{"compound": "Heusler YPd2Pb", "space_group": "Fm-3m", "method": "r²SCAN", "ρ [g/cm3]": 10.55, "energy above the convex hull of competing phases [meV atom⁻¹]": 11, "cohesive energy of the solid [eV atom⁻¹]": 4.53, "Fermi-level density of states [per eV per atom]": 0.46}
{"compound": "Hg₂Pd₃NbSe₆", "space_group": "P3̄m1", "method": "r²SCAN", "ρ [g/cm3]": 8.04, "energy above the convex hull of competing phases [meV atom⁻¹]": 82, "cohesive energy of the solid [eV atom⁻¹]": 3.35, "Fermi-level density of states [per eV per atom]": 0.41}
{"compound": "YZnPO", "space_group": "R3̄m", "method": "r²SCAN+rVV10", "ρ [g/cm3]": 5.14, "energy above the convex hull of competing phases [meV atom⁻¹]": -48, "cohesive energy of the solid [eV atom⁻¹]": 5.22}
{"compound": "FeF4", "space_group": "I4/m", "method": "r²SCAN+U", "ρ [g/cm3]": 3.10}
{"compound": "TlAgLu2Se4", "space_group": "R-3m", "method": "r²SCAN+rVV10", "ρ [g/cm3]": 8.02, "energy above the convex hull of competing phases [meV atom⁻¹]": 13}
{"compound": "Mg₂RhPb", "space_group": "F4̄3m", "method": "r²SCAN", "ρ [g/cm3]": 7.99, "energy above the convex hull of competing phases [meV atom⁻¹]": 169, "cohesive energy of the solid [eV atom⁻¹]": 3.07, "Fermi-level density of states [per eV per atom]": 0.35}
{"compound": "Fe2O(OH)2Cl2", "space_group": "C2/m", "method": "r²SCAN+rVV10", "ρ [g/cm3]": 3.29, "cohesive energy of the solid [eV atom⁻¹]": 4.12}
{"compound": "CoRuF₆", "space_group": "R3̄", "method": "r²SCAN+U", "ρ [g/cm3]": 4.56}
{"compound": "ramsdellite MnO2", "space_group": "Pnma", "measured": "density 4.83 g/cm³ (ramsdellite, measured specific gravity); MnO2 (phase not stated): cohesive energy 1299.1 kJ/mol (enthalpy of atomisation at 298 K)", "method": "PBE", "ρ [g/cm3]": 4.72, "cohesive energy of the solid [eV atom⁻¹]": 5.07}
{"compound": "KSbS₂", "space_group": "Cc", "measured": "KSbS2 (C2/c): density 3.19 g/cm³ (direct density measurement)", "method": "r²SCAN+rVV10", "ρ [g/cm3]": 3.36, "energy above the convex hull of competing phases [meV atom⁻¹]": 28, "cohesive energy of the solid [eV atom⁻¹]": 3.31}
{"compound": "CrB-type ZrCu", "measured": "ZrCu (amorphous): density 7.3 g/cm³", "method": "r²SCAN", "ρ [g/cm3]": 7.39, "energy above the convex hull of competing phases [meV atom⁻¹]": 31, "cohesive energy of the solid [eV atom⁻¹]": 4.93, "Fermi-level density of states [per eV per atom]": 0.89}
{"compound": "ZrCrP", "space_group": "P4/nmm", "method": "r²SCAN", "ρ [g/cm3]": 6.26, "energy above the convex hull of competing phases [meV atom⁻¹]": 33, "cohesive energy of the solid [eV atom⁻¹]": 5.19, "Fermi-level density of states [per eV per atom]": 0.37}